zincblende SiC, point defect Mo_Si, defect charge of +2; r2SCAN; Mo-C bond length (4 nearest C atoms): 1.95 Å; longitudinal force constant Φ_L(Mo–C) for the 4 C atoms nearest to Mo: 16.4 eV/Å²
diamond (C), point defect Moᵢ, neutral charge state; r2SCAN; d_NN(Mo–C): 1.74 Å; k_stretch(Mo–C) for the nearest C: 43.9 eV/Å²; molybdenum–carbon separation for the 2nd through 4th closest neighboring carbon atoms: 1.84 Å; radial force constant k_r between Mo and each of the 2nd to 4th closest neighbouring C atoms: 33.8 eV/Å²; Mo–C distance (5th nearest C atom): 1.99 Å; k_stretch(Mo–C) for the 5th nearest C: 19.3 eV/Å²